Simulation summary

According to LDA, a Bi-on-Nb substitution in HfNbN2 in P-3m1 (1-in-8 replacement) has a mean density of states in a window of roughly ±0.4 eV centred on EF of 0.264 states/eV per atom. At the rVV10 level, a neutral vacant Te site (next to 3 Nb) in NbMoTe4 in P-6m2 (supercell of 24 atoms) shows a mean density of states in a window of roughly ±0.4 eV centred on EF of 0.312 states/eV per atom. According to GGA-PBE, Pt3Ni3Ge2Si in Pm has a mean density of states in a window of roughly ±0.4 eV centred on EF of 0.303 states/eV per atom. According to revPBE, rock-salt ZrN in Fm-3m has a mean density of states in a window of roughly ±0.4 eV centred on EF of 0.309 states/eV per atom. According to r2SCAN+D3(BJ), an As-on-S substitution in CuGaSSe in P3m1 (doped with 25% arsenic) has a mean density of states in a window of roughly ±0.4 eV centred on EF of 0.183 states/eV per atom. At the LDA level, TiPt3SSe7 in Pm shows a mean density of states in a window of roughly ±0.4 eV centred on EF of 0.226 states/eV per atom. At the LDA level, an In-on-Ge substitution in Ti2SiGe in Pmmm (1-in-8 replacement) shows a mean density of states in a window of roughly ±0.4 eV centred on EF of 0.640 states/eV per atom. At the LDA level, a neutral Au-on-Cr antisite in CrAu7 in Fm-3m (supercell of 32 atoms) shows a mean density of states in a window of roughly ±0.4 eV centred on EF of 0.331 states/eV per atom, a spin polarization P close to the Fermi level of -0.20 %, a total magnetization of the cell of 12.82 Bohr magnetons and a max. atomic spin moment ms of 3.684 Bohr magnetons. According to GGA-PBEsol, a Cd-on-Ga substitution in SrCu2Ga in R-3m (doped with 25% cadmium) has a mean density of states in a window of roughly ±0.4 eV centred on EF of 0.470 states/eV per atom. At the LDA level, an O-on-N substitution (site 3 of 4) in Zr3NbN4 in I4/mmm (doped with 12.5% oxygen) shows a mean density of states in a window of roughly ±0.4 eV centred on EF of 0.401 states/eV per atom. At the GGA-PBE level, a neutral B interstitial in Cu3Al4 in C2/m (35-atom cell) shows a mean density of states in a window of roughly ±0.4 eV centred on EF of 0.321 states/eV per atom. According to GGA-PBEsol, a Sn-on-Hf substitution in Hf2GeSiTe2 in P-4m2 (1-in-8 replacement) has a mean density of states in a window of roughly ±0.4 eV centred on EF of 0.280 states/eV per atom. At the GGA-PBE level, Ni5Te8 in P-3m1 shows a mean density of states in a window of roughly ±0.4 eV centred on EF of 0.606 states/eV per atom. At the LDA level, Co substituting for Cu (site 1 of 3) in AgCu5Sn2 in Amm2 (1 in 20) shows a mean density of states in a window of roughly ±0.4 eV centred on EF of 0.325 states/eV per atom. At the r²SCAN level, Sc substituting for V (site 2 of 2) in TiV3O8 in P2/m (16.7% Sc) shows a mean density of states in a window of roughly ±0.4 eV centred on EF of 0.275 states/eV per atom, a spin polarization P close to the Fermi level of 94.50 %, a total magnetization of the cell of 4 Bohr magnetons and a max. atomic spin moment ms of 0.918 Bohr magnetons. According to GGA-PBEsol, a neutral vacant C site (site 1 of 3) in Zr2W2C3 in R3m (supercell of 28 atoms) has a mean density of states in a window of roughly ±0.4 eV centred on EF of 0.385 states/eV per atom.